- SiH2 + H3Si–SiH3 insertion reaction: CCSD(T) (PySCF, basis: cc-pV(T+d)Z) singlet-triplet gap of the attacker 85.62 kJ/mol
- SiCl2 + H3Si–SiH3 insertion reaction: MP2 (PySCF, basis: jun-cc-pV(Q+d)Z) singlet-triplet gap of the attacker 215.98 kJ/mol
- Al(NH2) + H3Si–SiH3 insertion reaction: MP2 (PySCF) singlet-triplet gap of the attacker 227.74 kJ/mol
- SiF(OH) + H3Si–GeH3 insertion reaction: ωB97M-V (Psi4, def2-TZVPD, basis: jun-cc-pV(T+d)Z) singlet-triplet gap of the attacker 320.77 kJ/mol
- BCl + H3C–GeH3 insertion reaction: MP2 (PySCF, basis: jun-cc-pV(Q+d)Z) singlet-triplet gap of the attacker 219.90 kJ/mol
- B(OCH3) + H3C–SiH3 insertion reaction: CCSD(T) (PySCF, basis: cc-pV(T+d)Z) singlet-triplet gap of the attacker 288.50 kJ/mol
- CF(OH) + H3C–SiH3 insertion reaction: MP2 (PySCF, basis: jun-cc-pV(Q+d)Z) singlet-triplet gap of the attacker 234.45 kJ/mol
- SiFCl + H3Si–GeH3 insertion reaction: ωB97M-V (Psi4, def2-TZVPD, basis: jun-cc-pV(T+d)Z) singlet-triplet gap of the attacker 288.73 kJ/mol